First-principles data

| Formula | System | Method | Remark | O K-edge onset energy relative to that of the same atom in the defect-free cell [eV] | Change in oxygen K-edge X-ray absorption centroid energy from that of the same atom without the defect [eV] |
|---|---|---|---|---|---|
| a-InGaZnO$_{4}$ at a low density of 5.53 g/cm³ | O atom (neighbours Zn at 1.95 Å (which has 4 O), Zn at 1.95 Å (4 O), Zn at 2.02 Å (4 O), Zn at 2.04 Å (4 O); 3.45 Å from the defect) at an O vacancy (charge 0; the missing O was bonded to 1 In, 1 Ga and 1 Zn; nearest metals Zn at 1.4 Å, Ga at 1.7 Å, In at 1.9 Å, Zn at 2.8 Å and Zn at 3.4 Å) | LAK with a full core hole on r²SCAN geometries | such values missed their lab check; a learned potential made the glass | -0.14 | 0.30 |
| amorphous In-Ga-Zn oxide (In:Ga:Zn = 2:1:2) | O atom (neighbours Zn at 1.97 Å (which has 4 O), In at 2.13 Å (6 O), Zn at 2.13 Å (4 O), In at 2.15 Å (5 O); 2.89 Å from the defect) at an O vacancy (charge +2; the missing O was bonded to 2 Ga and 1 Zn; nearest metals Zn at 2.1 Å, Ga at 2.3 Å, Ga at 2.8 Å, Zn at 3.1 Å and In at 3.1 Å) | LAK with a full core hole on r²SCAN geometries | such values missed their lab check; a learned potential made the glass | -0.19 | 0.21 |
| amorphous Ga2O3 | O atom (neighbours Ga at 1.90 Å (which has 4 O), Ga at 2.00 Å (4 O), Ga at 2.12 Å (4 O), Ga at 2.14 Å (5 O); 2.28 Å from the defect) at an O vacancy (charge 0; the missing O was bonded to 3 Ga; nearest metals Ga at 1.5 Å, Ga at 1.7 Å, Ga at 2.0 Å, Ga at 2.8 Å and Ga at 3.1 Å) | r²SCAN with half a core hole | such values missed their lab check; a learned potential made the glass | -0.50 | -0.40 |
| amorphous In-Ga-Zn oxide (In:Ga:Zn = 1:3:6) | O atom (neighbours Ga at 1.80 Å (which has 4 O), Ga at 1.85 Å (4 O), Zn at 2.06 Å (4 O); 3.22 Å from the defect) at an O vacancy (charge +2; the missing O was bonded to 2 Ga and 1 Zn; nearest metals Ga at 1.8 Å, Zn at 2.0 Å, Ga at 2.7 Å, Zn at 3.0 Å and Zn at 3.5 Å) | r²SCAN with a full core hole | such values missed their lab check; a learned potential made the glass; includes a lasting rearrangement of the glass | -0.76 | -0.19 |
| amorphous phase of In-Ga-Zn-O with 4:1:1 cation stoichiometry | O atom (neighbours Zn at 1.98 Å (which has 5 O), In at 2.13 Å (4 O), In at 2.16 Å (6 O), In at 2.22 Å (6 O); 2.96 Å from the defect) at an O vacancy (charge 0; the missing O was bonded to 2 In, 1 Ga and 1 Zn; nearest metals Ga at 1.3 Å, In at 2.0 Å, In at 2.4 Å, Zn at 2.5 Å and In at 3.5 Å) | r²SCAN with half a core hole | such values missed their lab check; a learned potential made the glass | -0.72 | 0.06 |
| amorphous phase of In-Ga-Zn-O with 5:1:6 cation stoichiometry | O atom (of a hydroxyl; neighbours Zn at 2.01 Å (which has 4 O), In at 2.17 Å (5 O), Zn at 2.32 Å (5 O); H at 0.990 Å; 0.99 Å from the defect) at interstitial H (charge +1; as a hydroxyl; nearest metals Zn at 2.4 Å, Zn at 2.4 Å, In at 2.5 Å, Zn at 2.8 Å and In at 2.9 Å) | LAK with a full core hole on r²SCAN geometries | such values missed their lab check; a learned potential made the glass | 1.98 | 1.61 |
| amorphous phase of In-Ga-Zn-O with 10:1:1 cation stoichiometry | O atom (neighbours In at 2.09 Å (which has 5 O), In at 2.13 Å (4 O), Zn at 2.17 Å (4 O), In at 2.39 Å (5 O); 1.39 Å from the defect) at an O vacancy (charge +2; the missing O was bonded to 4 In; nearest metals In at 2.1 Å, In at 2.4 Å, In at 2.6 Å, In at 2.6 Å and Zn at 3.4 Å) | r²SCAN with a full core hole | such values missed their lab check; a learned potential made the glass | -0.04 | -0.87 |
| amorphous phase of In-Ga-Zn-O with 1:1:2 cation stoichiometry | O atom (of a hydroxyl; neighbours Zn at 1.97 Å (which has 4 O), In at 2.13 Å (6 O); H at 0.986 Å; 0.99 Å from the defect) at interstitial H (charge +1; as a hydroxyl; nearest metals Zn at 2.6 Å, In at 2.6 Å, In at 2.8 Å, Zn at 2.8 Å and Ga at 3.0 Å) | r²SCAN with a full core hole | such values missed their lab check; a learned potential made the glass | 1.53 | 1.24 |
| amorphous InZnO_x (In/Zn = 1/1) | O atom (neighbours Zn at 1.96 Å (which has 4 O), In at 2.08 Å (6 O), In at 2.17 Å (5 O), Zn at 2.31 Å (5 O); 2.68 Å from the defect) at an O vacancy (charge 0; the missing O was bonded to 2 In and 1 Zn; nearest metals In at 1.7 Å, Zn at 1.7 Å, In at 1.8 Å, Zn at 3.4 Å and Zn at 3.5 Å) | r²SCAN with half a core hole | such values missed their lab check; a learned potential made the glass | -0.42 | -0.14 |
| amorphous In-Ga-Zn oxide (In:Ga:Zn = 5:1:3) | O atom (neighbours Zn at 2.11 Å (which has 4 O), In at 2.12 Å (5 O), Zn at 2.20 Å (5 O), In at 2.32 Å (5 O); 2.54 Å from the defect) at an O vacancy (charge +2; the missing O was bonded to 3 In; nearest metals In at 2.3 Å, In at 2.6 Å, In at 2.6 Å, Zn at 2.9 Å and In at 2.9 Å) | LAK with a full core hole on r²SCAN geometries | such values missed their lab check; a learned potential made the glass | -0.34 | 0.05 |
| amorphous phase of In-Ga-Zn-O with 2:1:1 cation stoichiometry | O atom (neighbours Ga at 1.88 Å (which has 4 O), Ga at 2.02 Å (5 O), In at 2.15 Å (6 O), In at 2.40 Å (6 O); 2.6 Å from the defect) at an O vacancy (charge +2; the missing O was bonded to 2 Ga and 1 Zn; nearest metals Zn at 2.0 Å, Ga at 2.2 Å, Ga at 2.3 Å, Ga at 2.5 Å and Ga at 3.3 Å) | r²SCAN with half a core hole | such values missed their lab check; a learned potential made the glass | -0.27 | -0.43 |
| amorphous In-Ga oxide (In:Ga = 3:1) | O atom (neighbours Ga at 1.88 Å (which has 4 O), Ga at 1.94 Å (5 O), In at 2.12 Å (5 O); 2.93 Å from the defect) at an O vacancy (charge 0; the missing O was bonded to 3 In and 1 Ga; nearest metals Ga at 1.6 Å, In at 1.9 Å, In at 2.4 Å, In at 2.5 Å and In at 3.7 Å) | LAK with a full core hole on r²SCAN geometries | such values missed their lab check; a learned potential made the glass | -0.35 | -0.04 |
| amorphous InGaO_x (In/Ga = 1/1) | O atom (neighbours Ga at 1.95 Å (which has 3 O), In at 2.23 Å (6 O), In at 2.23 Å (6 O), In at 2.37 Å (6 O); 2.6 Å from the defect) at an O vacancy (charge 0; the missing O was bonded to 1 In and 2 Ga; nearest metals Ga at 1.7 Å, Ga at 1.7 Å, In at 2.5 Å, In at 2.9 Å and Ga at 3.2 Å) | r²SCAN with half a core hole | such values missed their lab check; a learned potential made the glass | -0.27 | -0.69 |
| amorphous phase of In-Ga-Zn-O with 3:1:1 cation stoichiometry | O atom (of a hydroxyl; neighbours Zn at 1.97 Å (which has 4 O), In at 2.20 Å (6 O); H at 0.988 Å; 0.99 Å from the defect) at interstitial H (charge +1; as a hydroxyl; nearest metals Zn at 2.4 Å, In at 2.6 Å, Ga at 2.7 Å, In at 3.1 Å and In at 3.1 Å) | r²SCAN with a full core hole | such values missed their lab check; a learned potential made the glass | 0.93 | 0.82 |